Calculations on Sc7Cl10 (C2/m) with PBEsol yield a density of states within about 0.4 eV of the Fermi level of 0.571 states/eV per atom. Calculations on MnSe (R-3m) (+2% biaxial strain in the (11-20) plane) with HSEsol yield a calculated band gap of 1.92 eV. In the lab, unstrained MnSe (NaCl type, Fm-3m) shows a band gap of 2.5 eV. With MACE-MPA-0 (machine-learned potential), we obtain for InGaPSb (R3m) (+1.5% biaxial strain in the (0001) plane) a volume of 28.6 Å³ per atom. With LDA, we obtain for CuGaO2 (P3m1, #156) a magnetic moment of 0.01 μB per atom. With PET-OMat-S (machine-learned potential), we obtain for AsGa3P2 (P3m1, #156) (remark: without LO-TO splitting) a highest zone-center phonon of 355 cm⁻¹. Calculations on a sheet of VCrCl6 (+1% uniaxial strain in its plane, at right angles to a shortest lattice vector, other dimensions held) with PBE yield a magnetic moment of 0.62 μB per atom. Calculations on In2N4ScY (R-3m, #166) (ordered R-3m structure with 0% unlike-atom pairs) with PBEsol yield a volume of 12.6 Å³ per atom. Calculations on CNTaZr (P3m1, #156) (-1% biaxial strain parallel to (0001)) with PET-OMAD-S (machine-learned potential) yield a volume of 11.2 Å³ per atom. Calculations on AsB2Sb (R3m, #160) (ε_[0001] = +2%, uniaxial) with PBEsol yield a mean transverse strain of -0.233 %. With PBEsol, we obtain for As2In4PSb (Pm, #6) (-0.75% biaxial strain parallel to (001)) a lattice constant a of 7.472 Å, a lattice constant b of 4.308 Å, a lattice constant c of 7.566 Å, a density of 5.502 g/cm³, a mean distance to the nearest neighbour of 2.614 Å and a shortest distance from P to its first shell of neighbours of 2.552 Å. Calculations on Al2GaInSe6 (R3, #146) with optB88-vdW yield a calculated band gap of 0.00 eV. With PBEsol, we obtain for Cd3O8Sc2Sn (Cm, #8) (+3% uniaxial deformation along [001], cell otherwise fixed) an electron effective mass of 0.29 electron masses. Calculations on an ultrathin sheet of MoS2Te2W with r2SCAN yield a hole mass (harmonic mean over directions) of 0.512 m_e. With PBE+D3(BJ), we obtain for AlB3N3P (P3m1, #156) a volume of 13.1 Å³ per atom. Calculations on phenacite-type Ge3N4 with HSE06 yield a calculated band gap of 3.51 eV. Calculations on CoNiScSi3 (I4/mmm, #139) with PBE yield a volume of 14.3 Å³ per atom. Calculations on HfO4Si (Cmmm, #65) with r2SCAN+rVV10 (remark: doubtful: it includes the strain energy of another functional's geometry) yield a formation energy of -3.29 eV per atom. Experiment gives HfO4Si (hafnon (zircon structure), I41/amd) a formation enthalpy of -3.5422 eV/atom (298 K, drop solution calorimetry). Calculations on MnNi2In (Fm-3m) (on the lattice of MnCu2In) with PBE yield a magnetic moment of 1.10 μB per atom. Experimentally, unstrained MnNi2In (Fm-3m) has a saturation moment per atom of 1.1 μB. Calculations on an ultrathin sheet of S2Zr (uniaxially strained by +1.5% along a shortest lattice vector, transverse dimensions unchanged) with GFN1-xTB (tight binding) yield an energy relative to the unstrained cell of 1.445 meV/atom and a uniaxial stress, positive in tension of 0.737 N/m. With PBEsol, we obtain for HfO8TiZr2 (C222, #21) a formation energy of -3.39 eV per atom. With PBEsol, we obtain for vacancy-ordered double perovskite Cl6Cs2Ti ([110]–[001] shear strain: +2.25%) a mean distance to the nearest neighbour of 2.615 Å, a shortest distance from Cl to its first shell of neighbours of 2.340 Å and a longest distance from Cl to its first shell of neighbours of 2.340 Å. Calculations on ordered Sn0.5Ge2.5V2 (I-4, #82) with PET-OMAD-S (machine-learned potential) (remark: without LO-TO splitting) yield a highest zone-center phonon of 319 cm⁻¹. Calculations on Cu2NNi2 (P4/mmm, #123) with PBEsol yield a lowest optical phonon at the zone centre (negative if imaginary) of 127.1 cm⁻¹. Calculations on Ag2Co5Cu (P3m1, #156) with LDA (VWN) yield a density of states within about 0.2 eV of the Fermi level of 0.895 states/eV per atom, a spin polarisation near the Fermi level of -60.97 % and a largest spin moment on one atom of 1.645 μB.